DFT results

PBEsol gives CdZnMg₂O₄ [P-4m2] ((1,1) superlattice) a bulk elastic modulus of 122 GPa.
PET-OMAD-S+D3(BJ) (machine-learned potential) gives LiGaSe2 [P-3m1] a bulk elastic modulus of 55 GPa.
SevenNet-l3i5+D3(BJ) (machine-learned potential) gives ordered ZrS₀.₅Se₁.₅ [P3m1] a bulk elastic modulus of 40 GPa.
MACE-MPA-0 (machine-learned potential) predicts that AlInB2Sb4 [P-4m2] (1 + 1 superlattice) (remark: doubtful: it relaxed to a cell whose proportions differ from the given one's by over 8%) has a bulk elastic modulus of 62 GPa.
PET-OMat-S (machine-learned potential) gives ZrNbHfCN2 [P4/mmm] (1 + 1 superlattice) a bulk elastic modulus of 249 GPa.
PET-OMAD-S (machine-learned potential) predicts that GaAlIn₂Sb₄ [Pm] ((1,1) superlattice) has a bulk elastic modulus of 45 GPa.
MACE-MPA-0 (machine-learned potential) predicts that Ni₄PtPdFe₂ [Pm] ((2,2) superlattice) has a bulk elastic modulus of 198 GPa.
PET-MAD-S 1.6 (machine-learned potential) predicts that AuIrNb₆ [Pm-3] ((1,1) superlattice) has a bulk elastic modulus of 167 GPa.
PET-OMat-S (machine-learned potential) predicts that Zn₃Mg₃SSe₅ [Cm] ((1,1) superlattice) has a bulk elastic modulus of 51 GPa.
rigid-ion Morse (force field) predicts that MgZnSn2O6 [Pm] (1 + 1 superlattice) (remark: doubtful: it relaxed to a cell whose proportions differ from the given one's by over 8%) has a bulk elastic modulus of 133 GPa.
PET-OMAD-S (machine-learned potential) predicts that ordered In₀.₅Ga₀.₅Se [Pmn2₁] has a bulk elastic modulus of 29 GPa.
PET-OMat-S (machine-learned potential) predicts that Co₆FeMn [Pmm2] ((1,1) superlattice) has a bulk elastic modulus of 77 GPa.